First-principles data

HfO2/Si(001) interface with a nearby oxygen vacancy, 2.7 Å into the amorphous HfO2 from interface 1, the upper (001) face of Si against HfO2, total charge 0, reaction: the O vacancy + H2 → 2 H on its cations; r2SCAN+rVV10 (remark: one path at one site in one model; the H2 is bound to the site; a doubtful saddle; no saddle lies above both ends; not checked against measurements); apparent activation energy relative to the separated neutral site and gas-phase H2 0.47 eV